Task: estimate the r2SCAN result for triclinic CuWO4 (P-1) (remark: not the ground state; doubtful).
Answer: theoretical widest DOS gap near the Fermi level EF 0.970 eV
When CuWO4 (P-1) is measured, the band gap is 2.3 eV.

Task: estimate the HSE06 result for a neutral Ca vacancy (13-fold site) in Ca3Mg4Ge4 (C2/m) (33-atom cell, from the pure elements) (remark: doubtful: it includes the strain energy of another functional's geometry).
Answer: formation energy E_f 2.1 eV

Task: estimate the r²SCAN+D3(BJ) result for a neutral tin vacancy defect (VSn) in SnZnPdIr (I4̄m2) (32-atom supercell, elemental reference states).
Answer: formation energy E_f 1.6 eV

Q: What does PBEsol give for a neutral Zn vacancy (site 1 of 2) in BeZnTe2 (Cm) (32-atom cell, from the pure elements)?
A: The formation energy E_f is 2.2 eV.

Q: What does r2SCAN give for the (112̄0) surface plane of Zn₂CuIrBa₄ (P6̄m2) (11.1 Å thick film)?
A: The surface energy γ is 0.5 J/m^2.

Q: What does PBEsol give for the (100) surface of Zr2PdH2 (I4/mmm) (4.7 Å film)?
A: The density of states N(E) averaged over approximately EF ± 0.2 eV is 0.813 states/eV per atom.

Task: estimate the MACE-MPA-0+D3(BJ) (machine-learned potential) result for a silicon-on-niobium substitution (SiNb) in fergusonite yttrium orthoniobate (1 of 4 replaced).
Answer: energy of substitution 1.6 eV

Task: estimate the r2SCAN result for an iodine-on-tellurium substitution (ITe) in Cu₂SiTe₄ (I4̄2m) (12.5% I-doped).
Answer: density of states N(E) averaged over approximately EF ± 0.4 eV 0.582 states/eV per atom

Task: estimate the LAK result for P substituting for Ge in SrMgGe (Pnma) (1 in 8) (remark: doubtful: it includes the strain energy of another functional's geometry).
Answer: energy of substitution -0.6 eV

Q: What does r2SCAN give for Ti2Pt (I4/mmm)?
A: The density of states N(E) averaged over approximately EF ± 0.4 eV is 0.643 states/eV per atom.

Task: estimate the r²SCAN+rVV10 result for MgNiSn2 (Cmmm).
Answer: theoretical Eg 0.0 eV

Q: What does r²SCAN+rVV10+SOC give for PtRu₂Ti₃ (P4/mmm)?
A: The theoretical Eg is 0.0 eV.

Task: estimate the HSE06 result for the (101̄0) surface plane of Bi₂Ti₆P (P6̄2m) (12.5 Å thick film).
Answer: density of states N(E) averaged over approximately EF ± 0.2 eV 0.457 states/eV per atom

Q: What does PBEsol give for Al₅PdY₃ (P6̄2m)?
A: The ΔEf is -0.7 eV per atom.

Q: What does BEEF-vdW give for AlPt₃Ca₂Ge₄ (P4̄m2)?
A: The density of states N(E) averaged over approximately EF ± 0.4 eV is 0.414 states/eV per atom.

Q: What does r2SCAN give for Ba4CaAg (P4/mmm)?
A: The lattice constant a is 4.182 angstrom, the unit cell dimension c is 17.44 angstrom, the volumetric mass density is 3.795 g/cm3, the mean nearest-neighbour distance is 3.856 angstrom and the shortest interatomic distance is 3.529 angstrom.